Cu atom dissolved interstitially in amorphous GeO2, charge +1, mean over cells by r2SCAN meta-GGA (remark: a learned potential made the glass) → Bader charge of Cu in the initial-state minimum before the hop 0.74 e, total magnetization at the starting point of the migration path 0 μB, first-neighbor distance of Cu at the starting point of the migration path 1.88 Å, deformation energy of the glass, initial site of the hop 0.50 eV
bare Cu(111), surface Cu atom (bonded to 9 Cu, and to Cl and Mo of the adsorbate; 0.1 Å above the adsorbate-free surface's top heavy atom) beside intact adsorbed MoO2Cl2, coverage 1.14 per nm² by r2SCAN on r2SCAN+rVV10 geometries (remark: partly dissociated, with a bond stretched by over 18%; at best metastable, as a reacted form is lower) → ground-state QTAIM charge of Cu 0.09 e, Bader charge of Cu with the core hole (hole charge included) 0.59 e
Cu2O (copper(I) oxide) in Pn-3m, H-H pair (H_i–H_i), charge 0 by r2SCAN meta-GGA → Cu Bader charge (one atom, 4.1 Å from the defect center) 0.58 e, Cu Bader charge (one atom, 5.4 Å from the defect center) 0.54 e
α-quartz SiO2 in P3221, S on O's site next to interstitial Cu, charge +1, atom: Cu with 3 O at 1.97 to 2.30 Å and 1 S at 2.13 Å, part of the defect by r2SCAN meta-GGA → Cu Bader charge q (ground state) 0.63 e
lone copper atom on a free-standing one-layer 1H-MoS2 membrane with a small pore of two neighbouring missing S columns, where it lands by r2SCAN+rVV10 → Bader partial charge of copper 0.13 e, site-projected moment of Cu (Hirshfeld scheme) 0.05 μB, total spin moment M_tot 1 μB, shortest Cu–Mo interatomic distance 2.56 Å
VN (vanadium nitride) in P-6m2, Cu diffusing interstitially by r2SCAN meta-GGA → Bader charge on Cu in the most stable configuration 0.05 e, magnetic moment of Cu in the lowest-energy state 0.0 μB, relaxation volume in the lowest-energy state 15.4 Å^3, nearest copper-nitrogen separation in the lowest-energy state 1.77 Å, nearest copper-vanadium separation in the lowest-energy state 2.21 Å
Cu atom dissolved interstitially in amorphous MgAl2O4, charge +1, mean over cells by r2SCAN meta-GGA (remark: a learned potential made the glass) → Bader charge of Cu in the initial-state minimum before the hop 0.63 e, total magnetization at the starting point of the migration path 0 μB, first-neighbor distance of Cu at the starting point of the migration path 1.90 Å, deformation energy of the glass, initial site of the hop 0.68 eV
Cu interstitial in hydrogenated amorphous silicon nitride (a-SiN:H, 20 at.% H), charge +1, mean over cells by r2SCAN meta-GGA (remark: the glass is a bond-switching model; the guest binds to a flaw of the glass in some cells) → Bader charge of Cu in the initial-state minimum before the hop 0.59 e, total magnetization at the starting point of the migration path 0 μB, first-neighbor distance of Cu at the starting point of the migration path 1.88 Å, deformation energy of the glass, initial site of the hop 0.74 eV
Ta4N3 in I4/mmm, Cu migration by the vacancy mechanism, an ordered alloy, on Ta's site, paired with a vacancy of Ta by r2SCAN meta-GGA → Bader charge on Cu in the most stable configuration -0.10 e, magnetic moment of Cu in the lowest-energy state 0.0 μB, relaxation volume in the lowest-energy state -3.4 Å^3, nearest copper-nitrogen separation in the lowest-energy state 2.37 Å, nearest copper-tantalum separation in the lowest-energy state 2.64 Å
RuAl (ruthenium aluminide) in Pm-3m, Cu incorporated on the Ru sublattice (Cu_Ru) by r2SCAN meta-GGA → partial charge on copper from Bader analysis -0.72 e, atomic magnetic moment of copper 0.0 μB, relaxation volume -0.7 Å^3, d_min(Cu-Al) 2.63 Å, d_min(Cu-Ru) 2.93 Å
Al3Sc (scandium trialuminide) in Pm-3m, Cu substituting for Al at the (111) superlattice intrinsic stacking fault (SISF), with a shift of 1/3[-1-12] by r2SCAN meta-GGA → QTAIM charge of Cu in the site adjacent to the fault plane -1.05 e, nearest-neighbour distance of Cu at the site closest to the fault plane 2.654 Å, Bader charge on Cu in the bulk-like region far from the fault -0.93 e, distance between Cu and its closest neighboring atom, far from the fault 2.819 Å, relaxation volume at a bulk-like site far from the fault plane -3.9 Å^3
Cu atom dissolved interstitially in amorphous Si2N2O, charge 0, mean over cells by r2SCAN meta-GGA (remark: a learned potential made the glass; charge or spin leaves the guest in some cells; an electronic state is unsure; the guest binds to a flaw of the glass in some cells) → Bader charge of Cu in the initial-state minimum before the hop 0.51 e, total magnetization at the starting point of the migration path 1 μB, first-neighbor distance of Cu at the starting point of the migration path 1.99 Å, deformation energy of the glass, initial site of the hop 2.07 eV
Cu atom dissolved interstitially in amorphous AlN, charge +1, mean over cells' lowest sites by r2SCAN meta-GGA (remark: a learned potential made the glass) → Bader partial charge of copper 0.34 e, total spin moment M_tot 0 μB
extra copper atom in phosphosilicate glass with a 1:8 P-to-Si ratio, charge -1, mean over cells' lowest sites by r2SCAN meta-GGA (remark: the glass is a bond-switching model) → Bader partial charge of copper 0.44 e, total spin moment M_tot 0 μB
an extra Cu atom in amorphous Hf2Si2O5N2, charge +1, mean over cells by r2SCAN meta-GGA (remark: a learned potential made the glass) → Bader charge of Cu in the initial-state minimum before the hop 0.60 e, total magnetization at the starting point of the migration path 0 μB, first-neighbor distance of Cu at the starting point of the migration path 1.90 Å, deformation energy of the glass, initial site of the hop 0.71 eV
W2N (ditungsten nitride) in I4_1/amd, Cu incorporated on the W sublattice (Cu_W) by r2SCAN meta-GGA → partial charge on copper from Bader analysis 0.12 e, atomic magnetic moment of copper 0.0 μB, relaxation volume -0.1 Å^3, d_min(Cu-N) 2.27 Å, d_min(Cu-W) 2.62 Å
W2C (ditungsten carbide) in P-31m, Cu diffusing interstitially by r2SCAN meta-GGA → net Bader charge of the Cu atom in the transition state -0.39 e, magnetic moment of Cu at the transition state 0.0 μB, relaxation volume ΔV_rel at the transition state 13.2 Å^3, closest Cu-W contact in the saddle-point configuration 2.22 Å, closest Cu-C contact in the saddle-point configuration 2.65 Å
W (tungsten) in Im-3m, Cu diffusing by the vacancy mechanism, on W's site, paired with a vacancy of W by r2SCAN meta-GGA → Bader charge on Cu in the most stable configuration -0.23 e, magnetic moment of Cu in the lowest-energy state 0.0 μB, relaxation volume in the lowest-energy state -8.1 Å^3, nearest copper-tungsten separation in the lowest-energy state 2.70 Å
NbN (niobium nitride) in P-6m2, Cu diffusing by the vacancy mechanism, on N's site, paired with a vacancy of N by r2SCAN meta-GGA → Bader charge on Cu in the most stable configuration -0.91 e, magnetic moment of Cu in the lowest-energy state 0.0 μB, relaxation volume in the lowest-energy state 9.8 Å^3, nearest copper-niobium separation in the lowest-energy state 2.29 Å, nearest copper-nitrogen separation in the lowest-energy state 2.88 Å
extra Cu atom in organosilicate glass (SiCOH), CH2 bridge fraction 25%, charge +2, mean over cells' lowest sites by r2SCAN meta-GGA (remark: the glass is a bond-switching model; an electronic state is unsure) → Bader partial charge of copper 1.17 e, total spin moment M_tot 1 μB
Ta (tantalum) in P4_2/mnm, Cu interstitial (Cu_i) by r2SCAN meta-GGA → partial charge on copper from Bader analysis -1.24 e, atomic magnetic moment of copper 0.0 μB, relaxation volume 14.4 Å^3, d_min(Cu-Ta) 2.28 Å
Mo2N (dimolybdenum nitride) in I4_1/amd, Cu diffusing by the vacancy mechanism, on Mo's site, paired with a vacancy of Mo by r2SCAN meta-GGA → net Bader charge of the Cu atom in the transition state 0.17 e, magnetic moment of Cu at the transition state 0.03 μB, relaxation volume ΔV_rel at the transition state 0.0 Å^3, closest Cu-N contact in the saddle-point configuration 2.09 Å, closest Cu-Mo contact in the saddle-point configuration 2.59 Å
TaSi2 (tantalum disilicide) in P6_222, Cu diffusing by the vacancy mechanism, on Ta's site, paired with a vacancy of Ta by r2SCAN meta-GGA → net Bader charge of the Cu atom in the transition state -0.05 e, magnetic moment of Cu at the transition state 0.0 μB, relaxation volume ΔV_rel at the transition state 3.3 Å^3, closest Cu-Si contact in the saddle-point configuration 2.42 Å, closest Cu-Ta contact in the saddle-point configuration 2.82 Å
WSi2 (tungsten disilicide) in I4/mmm, Cu diffusing by the vacancy mechanism, on W's site, paired with a vacancy of W by r2SCAN meta-GGA → Bader charge on Cu in the most stable configuration 0.03 e, magnetic moment of Cu in the lowest-energy state 0.0 μB, relaxation volume in the lowest-energy state -2.6 Å^3, nearest copper-silicon separation in the lowest-energy state 2.51 Å, nearest copper-tungsten separation in the lowest-energy state 3.09 Å